tetragonal ordered CeMnSi<sub>0.25</sub>Ge<sub>0.75</sub> (I4mm) / PBEsol / softest optical mode frequency at q = 0 (negative if unstable) 69.46 1/cm
tetragonal Ga<sub>5</sub>Rh<sub>4</sub>Ru (P4/mmm), keeping the RuRh<sub>4</sub>Al<sub>5</sub> lattice / r2SCAN / softest optical mode frequency at q = 0 (negative if unstable) 60.67 1/cm
tetragonal ordered BeS<sub>0.5</sub>Se<sub>0.5</sub> (P-4m2) / PET-OMat-S+D3(BJ) (machine-learned potential) / softest optical mode frequency at q = 0 (negative if unstable) 182.6 1/cm
triclinic AuAgN<sub>4</sub>Te<sub>2</sub> (P-1), -0.75% [010] uniaxial strain / r²SCAN+D3(BJ) / softest optical mode frequency at q = 0 (negative if unstable) 37.04 1/cm
tetragonal AlGa<sub>2</sub>P<sub>2</sub>As (I-4m2) / LDA / softest optical mode frequency at q = 0 (negative if unstable) 81.52 1/cm
orthorhombic ordered Ga<sub>0.4</sub>Al<sub>0.6</sub>P<sub>0.6</sub>As<sub>0.4</sub> (Imm2), at 1 GPa / PBEsol / softest optical mode frequency at q = 0 (negative if unstable) 77.18 1/cm / ε<sub>∞</sub> (isotropic average) 9.735 / n<sub>avg</sub> (long-wavelength limit, mean over directions) 3.120
LaInGaSn (Pmmm) / PET-OMAD-S (machine-learned potential) / softest optical mode frequency at q = 0 (negative if unstable) 40.11 1/cm
Cd3ZnSe4 (R3m), at 2 GPa / PET-OMat-S+D3(BJ) (machine-learned potential) / softest optical mode frequency at q = 0 (negative if unstable) 23.32 1/cm
tetragonal Pt<sub>2</sub>SrB<sub>2</sub>N (I4/mmm), at 5 GPa / HSE06 / softest optical mode frequency at q = 0 (negative if unstable) 97.62 1/cm
tetragonal Ga<sub>2</sub>Ag<sub>2</sub>Sc (I4/mmm), keeping the YAg<sub>2</sub>Ga<sub>2</sub> lattice / PBEsol / softest optical mode frequency at q = 0 (negative if unstable) 56.03 1/cm
SrLaAuGa (F-43m) / r2SCAN / softest optical mode frequency at q = 0 (negative if unstable) 54.46 1/cm
trigonal ordered Cd<sub>0.25</sub>Zn<sub>0.75</sub>Se<sub>0.75</sub>Te<sub>0.25</sub> (P3m1), +0.75% [11-20] uniaxial strain / SevenNet-0 (machine-learned potential) / softest optical mode frequency at q = 0 (negative if unstable) 22.44 1/cm
tetragonal InPtRh<sub>2</sub>B (P4/mmm) / MACE-MPA-0 (machine-learned potential) / softest optical mode frequency at q = 0 (negative if unstable) 80.33 1/cm
monoclinic Cd<sub>2</sub>Sn<sub>2</sub>As<sub>2</sub>BiSb (C2), uniaxial strain ∥ [100]: +2.4%, transverse dimensions constant / PBEsol / softest optical mode frequency at q = 0 (negative if unstable) 32.33 1/cm
tetragonal AgV (P4/nmm), at 16 GPa / HSE06 / softest optical mode frequency at q = 0 (negative if unstable) 148.6 1/cm
trigonal Sn<sub>2</sub>In<sub>7</sub> (P-31m) / PBEsol / softest optical mode frequency at q = 0 (negative if unstable) 32.96 1/cm